Computed values

formula & symmetry & method & result \\
\hline
CuAlSi & F$\bar{4}$3m & DFT (LDA) & density 4.57 g/cm³; states at Fermi level 0.23 per eV per atom \\
Rb$_2$Au$_3$Zn$_3$ & P3m1 & r2SCAN+rVV10 & density 7.38 g/cm³; energy above competing phases 35 meV/atom; cohesive energy 2.48 eV/atom; states at Fermi level 0.27 per eV per atom \\